First-principles data

Within harmonic transition-state theory on r²SCAN+rVV10//rev-vdW-DF2, the reaction Ti(CH3)Cp2* → TiCp2* + CH3* on Si-terminated C54-TiSi2(111) (remark: the same calculation in rev-vdW-DF2 missed its lab check on barriers; no saddle, as the path falls straight to the products) is found to have a log10 of the forward rate constant in s⁻¹ at 200 °C of 9.2, a log10 of the forward rate constant in s⁻¹ at 300 °C of 9.7, a log10 of the forward rate constant in s⁻¹ at 400 °C of 10.0 and a log₁₀(k_−1/s⁻¹), reverse step, per site with θ = 1 for each reacting adsorbate, T = 300 °C of 6.3. Within harmonic transition-state theory on rev-vdW-DF2, the reaction step Ta(NH)F2(ad) → Ta(HF)NF(ad) over ε-TaN(10-11) with nitrogen termination (remark: this method missed its lab check on barriers) is found to have a log10 of the forward rate constant in s⁻¹ at 200 °C of -8.3, a log10 of the forward rate constant in s⁻¹ at 300 °C of -4.3, a log10 of the forward rate constant in s⁻¹ at 400 °C of -1.6 and a log₁₀ of the backward rate constant kb (s⁻¹) at 300 °C of 9.9. breakdown of AlH(CH3) already adsorbed on Al/Ir-terminated IrAl(110) into AlH* and CH3* was studied in harmonic transition-state theory on r²SCAN+rVV10//rev-vdW-DF2 (remark: the same calculation in rev-vdW-DF2 missed its lab check on barriers; a bond is so stretched that an adsorbate may be little more than its pieces; the barrier may be far too high, as the path may not begin at the reactant's lowest pose; an earlier saddle may be higher), where its log10 of the forward rate constant in s⁻¹ at 200 °C equals -4.1, its log10 of the forward rate constant in s⁻¹ at 300 °C equals -1.4 and its log10 of the forward rate constant in s⁻¹ at 400 °C equals 0.5. Within harmonic transition-state theory on rev-vdW-DF2, the reaction W((CH3)3CN)(N(CH3)2)2* → W((CH3)3CN)(N(CH3)2)* + N(CH3)2* on Si-terminated tetragonal WSi2(112) (remark: this method missed its lab check on barriers; the barrier may be too low, as DFT didn't follow the whole path) is found to have a log10 of the forward rate constant in s⁻¹ at 200 °C of 11.7, a log10 of the forward rate constant in s⁻¹ at 300 °C of 12.0, a log10 of the forward rate constant in s⁻¹ at 400 °C of 12.2 and a log₁₀(k_−1/s⁻¹), reverse step, per site with θ = 1 for each reacting adsorbate, T = 300 °C of 4.6. the reaction Ru(acac)2(CO)2* → Ru(CH3C(O)CHC(CH2)O)(acac)(CO)2* + H* on Ru(0001) precovered with 5.0 H per nm² (1.59 nm² cell, acac: acetylacetonate) was studied in harmonic transition-state theory on r²SCAN+rVV10//rev-vdW-DF2 (remark: the same calculation in rev-vdW-DF2 missed its lab check on clean surfaces' barriers; the search may have missed a lower arrangement of the layer; may be too fast, as any rise to the separated fragments isn't counted), where its log10 of the forward rate constant in s⁻¹ at 200 °C equals 13.0, its log10 of the forward rate constant in s⁻¹ at 300 °C equals 13.1 and its log10 of the forward rate constant in s⁻¹ at 400 °C equals 13.1. Within harmonic transition-state theory on r²SCAN+rVV10//rev-vdW-DF2, the reaction Ir(PF3)* → Ir* + PF3* on Ir(111) (remark: the same calculation in rev-vdW-DF2 missed its lab check on barriers) is found to have a log10 of the forward rate constant in s⁻¹ at 200 °C of 6.7, a log10 of the forward rate constant in s⁻¹ at 300 °C of 7.7, a log10 of the forward rate constant in s⁻¹ at 400 °C of 8.4 and a log₁₀(k_−1/s⁻¹), reverse step, per site with θ = 1 for each reacting adsorbate, T = 300 °C of 6.9. Within harmonic transition-state theory on rev-vdW-DF2, the reaction CH2CHCH* + O* → CHCHCH* + OH* on Mo(110) (remark: this method missed its lab check on barriers) is found to have a log10(kf/s⁻¹) at 200 °C, per site at unit coverages of -0.1, a log10(kf/s⁻¹) at 300 °C, per site at unit coverages of 2.2, a log10(kf/s⁻¹) at 400 °C, per site at unit coverages of 3.8 and a log₁₀(k_−1/s⁻¹), reverse step, per site with θ = 1 for each reacting adsorbate, T = 300 °C of 7.5. Within harmonic transition-state theory on r²SCAN+rVV10//rev-vdW-DF2, the reaction Al(C2H5)(EtCp)* → Al(EtCp)* + C2H5* on Al-terminated RuAl(100) (remark: the same calculation in rev-vdW-DF2 missed its lab check on barriers) is found to have a log10 of the forward rate constant in s⁻¹ at 200 °C of 5.5, a log10 of the forward rate constant in s⁻¹ at 300 °C of 7.0, a log10 of the forward rate constant in s⁻¹ at 400 °C of 8.1 and a log₁₀(k_−1/s⁻¹), reverse step, per site with θ = 1 for each reacting adsorbate, T = 300 °C of 9.8. the bond scission of adsorbed WOI that gives WI* and O* on tungsten (110) was studied in harmonic transition-state theory on rev-vdW-DF2 (remark: this method missed its lab check on barriers), where its log10 of the forward rate constant in s⁻¹ at 200 °C equals 3.9, its log10 of the forward rate constant in s⁻¹ at 300 °C equals 5.4 and its log10 of the forward rate constant in s⁻¹ at 400 °C equals 6.4. Within harmonic transition-state theory on RPBE//rev-vdW-DF2, the surface step SiH2OC(CH3)(CHC(CH3)(O))* → SiHOC(CH3)(CHC(CH3)(O))* + H* on the Ni/Si-terminated NiSi(111) surface (remark: the barrier may be too low, as DFT didn't follow the whole path) is found to have a log10 of the forward rate constant in s⁻¹ at 200 °C of 9.3, a log10 of the forward rate constant in s⁻¹ at 300 °C of 9.9, a log10 of the forward rate constant in s⁻¹ at 400 °C of 10.3 and a log₁₀(k_−1/s⁻¹), reverse step, per site with θ = 1 for each reacting adsorbate, T = 300 °C of 3.2. the surface reaction NH3(ads) + Br(ads) → NH2(ads) + HBr(ads) on Si-terminated hexagonal MoSi2(10-11) was studied in harmonic transition-state theory on rev-vdW-DF2 (remark: this method missed its lab check on barriers; the surface itself rearranges), where its log10(kf/s⁻¹) at 200 °C, per site at unit coverages equals -0.6, its log10(kf/s⁻¹) at 300 °C, per site at unit coverages equals 1.8 and its log10(kf/s⁻¹) at 400 °C, per site at unit coverages equals 3.4. Within harmonic transition-state theory on optB88-vdW//rev-vdW-DF2, the reaction CH2NH* → CH2N* + H* on N/Ti-terminated TiN(100) (remark: the same calculation in rev-vdW-DF2 missed its lab check on barriers) is found to have a log10 of the forward rate constant in s⁻¹ at 200 °C of 2.1, a log10 of the forward rate constant in s⁻¹ at 300 °C of 4.0, a log10 of the forward rate constant in s⁻¹ at 400 °C of 5.4, a log₁₀(k_−1/s⁻¹), reverse step, per site with θ = 1 for each reacting adsorbate, T = 300 °C of 7.2 and a log10 of the reaction probability per incident gas molecule at 300 °C of -3.3. Within harmonic transition-state theory on optB88-vdW//rev-vdW-DF2, the reaction RhCl(PF3)2* + B* → Rh(PF3)2* + BCl* on Rh(211) (remark: the same calculation in rev-vdW-DF2 missed its lab check on barriers; a bond is so stretched that an adsorbate may be little more than its pieces; the barrier may be far too high, as the path may not begin at the reactant's lowest pose; the path may not begin at the reactant's pose) is found to have a log10(kf/s⁻¹) at 200 °C, per site at unit coverages of -1.9, a log10(kf/s⁻¹) at 300 °C, per site at unit coverages of 0.5 and a log10(kf/s⁻¹) at 400 °C, per site at unit coverages of 2.3. Within harmonic transition-state theory on rev-vdW-DF2, the bond scission of adsorbed SiHI that gives SiH* and I* on copper (111) (remark: this method missed its lab check on barriers) is found to have a log10 of the forward rate constant in s⁻¹ at 200 °C of 11.8, a log10 of the forward rate constant in s⁻¹ at 300 °C of 11.9, a log10 of the forward rate constant in s⁻¹ at 400 °C of 11.9 and a log₁₀(k_−1/s⁻¹), reverse step, per site with θ = 1 for each reacting adsorbate, T = 300 °C of 8.3. Within harmonic transition-state theory on rev-vdW-DF2, the reaction H2* → 2 H* on Al/Ni-terminated NiAl(110) precovered with 8.5 Cl per nm² (slab area 0.94 × 10⁻¹⁴ cm² per cell) (remark: this method missed its lab check on clean surfaces' barriers) is found to have a log10 of the forward rate constant in s⁻¹ at 200 °C of 2.3, a log10 of the forward rate constant in s⁻¹ at 300 °C of 3.6, a log10 of the forward rate constant in s⁻¹ at 400 °C of 4.4, a log₁₀(k_−1/s⁻¹), reverse step, per site with θ = 1 for each reacting adsorbate, T = 300 °C of 12.2 and a log10 of the unblocked reaction probability per gas-surface encounter at 300 °C (no blocking by the layer) of -8.0. the elementary step SiH* → H* + Si* on the Si-terminated Mo5Si3(110) slab was studied in harmonic transition-state theory on RPBE//rev-vdW-DF2, where its log10 of the forward rate constant in s⁻¹ at 200 °C equals 10.8, its log10 of the forward rate constant in s⁻¹ at 300 °C equals 11.2, its log10 of the forward rate constant in s⁻¹ at 400 °C equals 11.5 and its log₁₀(k_−1/s⁻¹), reverse step, per site with θ = 1 for each reacting adsorbate, T = 300 °C equals 10.7.